PClF2 (space group P2_1/m, No. 11); BSE on r²SCAN; P K-edge XLD 1.902 Mb; E_CBM − E_peak for the first P K-edge XANES peak (BSE) 5.6 eV